Calculated properties

Li2CdGeO4 [Pmn21], (010) surface | DFT (r2SCAN) | surface energy 0.53 J/m²
Cd5Se4S [P3m1] | hybrid DFT (HSE06) | theoretical band gap 1.57 eV